Simulation summary

formula & symmetry & case & theory & result \\
\hline
AlTiSbO6 & P42nm & temperature: 300 & Boltzmann equation in r2SCAN+U & r2SCAN+U BTE lattice thermal conductivity κ$_{lat}$ at 300 K, averaged over x, y and z 17.11 W m-1 K-1; κ$_{lat}$ along the lowest-conductivity axis (T = 300 K, BTE, r²SCAN+U) 16.44 W m-1 K-1; κ$_{L}$,max/κ$_{L}$,min at 300 K from the r²SCAN+U phonon BTE 1.12; mean relative phonon linewidth at 300 K (BTE, r2SCAN+U) 1.19 %; proportion of κ$_{lat}$ due to intermode phonon tunnelling at 300 K (Boltzmann transport, r²SCAN+U) 2.91 % \\
tetragonal Ga$_{4}$Si & I4/m, No. 87 & - & r²SCAN & atomic volume 17.5 Å³/atom \\